First-principles data

amorphous In-Ga-Zn oxide (In:Ga:Zn = 1:4:1), O atom (bonded to 3 Ga; 2.74 Å from the defect) at an O vacancy holding one H (charge -1; as H on metal; the missing O was bonded to 2 Ga and 1 Zn; nearest metals Zn at 1.6 Å, Ga at 1.7 Å, Ga at 1.9 Å, Ga at 3.2 Å and Ga at 3.2 Å)
functional: HSE06 on r²SCAN geometries
remark: such values missed their lab check; a learned potential made the glass; metals trap two of the electrons, and in HSE06 such forms are almost never as stable as charge +1
electric quadrupole coupling constant C_Q of the O-17 nucleus: 6.27 MHz

additional N atom in a-Mo2C, single cell, highest saddle point on the lowest-barrier percolation path, Mo neighbors at 1.87, 1.98 and 2.05 Å, no ZPE correction
functional: RPBE on rescaled r²SCAN geometries
remark: not checked against measurements; a saddle's energy may be too low, if the glass itself settled; for H in metallic glasses such barriers are mostly above the measured ones; a learned potential made the glass
permeability activation energy E_Φ per atom referenced to N2(g): 1.79 eV

reaction chd* → cyclo[CH2CHCHCHCHCH]* + H* on Ir(111) precovered with 1.9 hfac per nm², 1.61 nm² cell, chd: 1,3-cyclohexadiene, hfac: hexafluoroacetylacetonate
functional: harmonic transition-state theory on rev-vdW-DF2
remark: this method missed its lab check on clean surfaces' barriers; may be too fast, as any rise to the separated fragments isn't counted
log10 of the rate constant of the forward reaction in s⁻¹ at 200 °C: 9.0
log10 of the rate constant of the forward reaction in s⁻¹ at 300 °C: 9.7
log10 of the rate constant of the forward reaction in s⁻¹ at 400 °C: 10.2

Al2O3 on As-terminated In0.5Ga0.5As(001), As atom (bonded to 1 Ga at 2.42 Å, 1 Al at 2.57 Å and 1 In at 2.69 Å; 4.2 Å from the defect's centre; 0.6 Å into the In0.5Ga0.5As from the interface) at an As dangling bond (backed by one As, one Ga and one In) with O in place of the As (charge -2; 1.6 Å into the In0.5Ga0.5As from the interface) in a stack
functional: PBEsol ΔSCF on HSE06 geometries
remark: atoms' shifts narrowly missed their lab check; one small model of the interface; the alloy is an ordered stand-in; includes a wider rearrangement of the stack
As 3d XPS peak shift towards higher binding energy from the mean peak position inside defect-free In0.5Ga0.5As: -0.88 eV
ΔE_init(As 3d) relative to the mean binding energy inside defect-free In0.5Ga0.5As: -0.95 eV
As 3d core-level shift due to final-state screening, measured from the interior average of the In0.5Ga0.5As with the defect absent: 0.07 eV